When monoclinic Ag₂HgSe₂SnTe₂ (C2, #5) is calculated with HSE06, the calculated min. direct gap is 0.45 eV.
We ran r2SCAN+rVV10 on monoclinic BiNaS₂ (C2/c, #15) and found that its E_f is -0.89 eV atom⁻¹.
When rhombohedral STeZn₂ (R3m, #160) is calculated with r2SCAN, the cell volume per atom is 24.0 Å³/atom.
When trigonal Li₄Mg₂SiTe₂ (P3̄m1, #164) is calculated with r2SCAN, the E_f is -0.82 eV atom⁻¹.